Ba$_{3}$Te$_{2}$Se [P$\bar{3}$m1]
functional: DFT (r2SCAN)
slope of E$_{g}$(T) at T = 300 K: -0.29 meV/K
ΔE$_{g}$(ZPR): -75 meV
ΔE$_{g}$ at 300 K relative to the static-lattice gap: -135 meV
thermal shift of the energy gap on going from 0 to 300 K: -60 meV
isotropic average of the electronic dielectric tensor: 5.20

Rb$_{6}$AlSb$_{3}$ [P2$_{1}$/m]
functional: DFT (r2SCAN)
remark: The slope is steeper than 3 meV/K, far beyond any that we have tested, so it's doubtful; By 300 K the gap moves by over half of itself, which is too much for a theory of second order
constant-volume temperature coefficient of the bandgap at 300 K: -2.91 meV/K
band gap ZPR at fixed lattice parameters: -194 meV
explicit electron-phonon contribution to the E$_{g}$ shift at 300 K (zero-point plus thermal): -941 meV